First-principles data

With PBE, we obtain for tetragonal SmPd₂Ga₂ (space group I4/mmm, No. 139) (-2.4% uniaxial strain along [100], other dimensions held) a mean distance to the nearest neighbour of 2.667 Å, a shortest distance from Pd to its first shell of neighbours of 2.523 Å and a longest distance from Pd to its first shell of neighbours of 2.536 Å.

Calculations on Hg2ZnSSe2 (space group Cm) with PBE yield a mean distance from the Hg site to its 4 nearest neighbours of 2.665 Å.